DFT results

| Formula | Symmetry | Method | Remark | Formation energy [eV per atom] |
|---|---|---|---|---|
| Hf2ZrGeO8 | P2 | DFT-PBE | - | -3.00 |
| TaPtS₄ | P2/m | DFT (LDA) | - | -0.81 |
| CrBC | R-3m | revTPSS | doubtful: it includes the strain energy of another functional's geometry | 0.30 |
| Rb₆SbPTe₈ | Amm2 | rSCAN | doubtful: it includes the strain energy of another functional's geometry | -0.76 |